compound	symmetry	case	theory	mean outward relaxation of the nearest neighbours around the defect [angstrom]	largest displacement of a host atom [angstrom]
Ag₃Co₃Sn₂ intermetallic	R3̄m, No. 166	neutral cobalt vacancy defect (VCo) (11-fold site), 32 atoms per supercell	DFT-PBE	-0.012	0.104
magnesium zinc oxide (MgZnO₂)	P3m1, No. 156	neutral zinc vacancy defect (VZn), 36 atoms per supercell	DFT-PBEsol	0.284	0.621
magnesium cadmium zinc oxide (MgCd₃Zn₂O₆)	P3m1, No. 156	neutral oxygen vacancy defect (VO) (site 3 of 6), 36 atoms per supercell	DFT-r2SCAN	-0.244	0.311
CsKHCl	P4mm, No. 99	neutral cesium vacancy defect (VCs), 32 atoms per supercell	DFT-r2SCAN	0.201	0.262
silver copper iodide (AgCuI₂)	P3m1, No. 156	neutral iodine vacancy defect (VI) (next to 1 Ag and 3 Cu), 36 atoms per supercell	DFT-PBEsol	2.329	2.403
Zr2NbMoN4	Pmm2	neutral Zr-on-Nb antisite, 32-atom cell	DFT (LDA)	0.034	0.037
indium aluminum nitride (InAl₅N₆)	Cm, No. 8	neutral aluminum vacancy defect (VAl) (site 1 of 5), 36 atoms per supercell	DFT-r2SCAN	0.281	0.310
L12 PdAu3	Pm-3m	neutral Au vacancy, 32-atom cell	DFT-PBEsol	-0.045	0.065
scandium ruthenium boride (ScRuB)	P31m, No. 157	neutral ruthenium vacancy defect (VRu), 27 atoms per supercell	DFT-PBEsol	0.022	0.306
yttrium aluminum silicide (Y₂AlSi₂)	C2/m, No. 12	neutral antisite yttrium on the aluminum sublattice (YAl), (001)-oriented, in-plane biaxial strain of +1.5%, supercell size 35 atoms	DFT-PBEsol	0.099	0.103
willemite-II silicon nitride	-	neutral silicon vacancy defect (VSi), 28 atoms per supercell	DFT-PBEsol	0.123	0.159
TaNbWC3	I4mm	neutral W-on-Ta antisite, 30-atom cell	DFT (LDA)	-0.012	0.048
copper indium gallium selenide (Cu₃In₂GaSe₆)	P4̄m2, No. 115	neutral antisite indium on the copper sublattice (InCu) (site 2 of 2), 24 atoms per supercell	DFT-PBEsol	0.325	0.342
MgSc₄CdAl₂ intermetallic	R3̄m, No. 166	neutral antisite scandium on the cadmium sublattice (ScCd), 32 atoms per supercell	DFT (LDA)	0.039	0.086
Al₃PAs₂	Cm, No. 8	neutral arsenic vacancy defect (VAs) (site 3 of 4), 36 atoms per supercell	DFT-PBE	-0.261	0.505
ZrCuSiP	P4/nmm, No. 129	neutral zirconium vacancy defect (VZr), 32 atoms per supercell	DFT-PBEsol	-0.040	0.068
SnGeSi₂O₈	Immm, No. 71	neutral oxygen vacancy defect (VO) (next to 1 Ge, 1 Si and 1 Sn), 36 atoms per supercell	DFT-r2SCAN	-0.101	0.357
TaRu3	Pm-3m	neutral Ta vacancy, 32-atom cell	DFT-r2SCAN	-0.105	0.105
Al₅P₃Sb₂	R3m, No. 160	neutral antimony vacancy defect (VSb) (site 1 of 2), 40 atoms per supercell	DFT-PBE	-0.160	0.575
lanthanum hydride (La₂H₅)	I4₁/amd, No. 141	neutral hydrogen vacancy defect (VH) (12-fold site), 28 atoms per supercell	DFT-PBEsol	-0.202	2.324
CuZnO2	P3m1	neutral O vacancy (site 1 of 6), 48-atom cell	DFT-r2SCAN	0.384	0.454
vanadium cobalt nickel silicide (V₃Co₂NiSi₃)	P3m1, No. 156	neutral silicon vacancy defect (Va_Si) (next to 4 Co), 36 atoms per supercell	DFT-PBE	-0.185	0.668
GeSi2C2Sn	P3m1	neutral Sn-on-Ge antisite, 24-atom cell	DFT-PBEsol	0.133	0.155
Sn₂Si₇C	P1, No. 1	neutral tin vacancy defect (VSn) (site 2 of 2), 30 atoms per supercell	DFT-PBEsol	-0.624	1.309